Q: What does r²SCAN give for FeMn<sub>3</sub>Sb<sub>4</sub> (C2/m, No. 12)?
A: The crystallographic density D<sub>x</sub> is 7.01 g/cm³, the formation energy with respect to competing phases is 40 meV atom⁻¹, the cohesive energy is 3.20 eV/atom and the total DOS at the Fermi energy is 0.41 per eV per atom.